First-principles data

r2SCAN+rVV10 predicts that a (100)-oriented HfFe4Ge2 surface in No. 136 (film thickness 6.9 Å) (remark: doubtful: it includes the strain energy of another functional's geometry) has a surface energy γ of 2.1 J m⁻².

r²SCAN predicts that Mg4Pt2GaSi in P-6m2 has a D(E) averaged from about 0.4 eV below to about 0.4 eV above EF of 0.170 states/eV per atom.

PBEsol+DMFT gives Ta2CrC3 in No. 164 a max. long-lived d moment (PM state) of 1.565 μB and an instantaneous d-shell moment (maximum over sites) of 2.370 μB.

BEEF-vdW predicts that a (10-10)-oriented Sc3ZnGa3Ge2 surface in No. 189 (film thickness 17.6 Å) has a D(E) averaged from about 0.2 eV below to about 0.2 eV above EF of 0.470 states/eV per atom.